[r2SCAN meta-GGA] N vacancy near the interface of SiO2 on the polar faces of GaN, GaN side of interface 2, the N-face (000-1) of GaN facing SiO2, 5.9 Å in, 4 Ga neighbours (remark: one site in one model; shallow levels aren't counted): q (E_VBM ≤ E_F ≤ E_CBM, GaN) = 1 e